Calculated properties

Crystal	Case	Theory	Ionization energy [eV]
TiSnS4	two-dimensional (2D) nanosheet, strained +2.4% along both in-plane axes	DFT (PBEsol)	6.5